Simulation summary

Ba2Gd(BO3)2Cl (P2_1/m, monoclinic) | r²SCAN | Neel temperature: 0.62 K | mean field temperature: 3.0 K | Curie Weiss temperature: -3.8 K | magnon bandwidth: 0.19 meV | fastest magnon speed: 0.075 km/s
MoP4O12 (C2/c, monoclinic) | r2SCAN+U | Neel temperature: 1.2 K | mean field temperature: 2.1 K | Curie Weiss temperature: -1.8 K | magnon bandwidth: 0.60 meV | fastest magnon speed: 0.40 km/s | slowest magnon speed: 0.06 km/s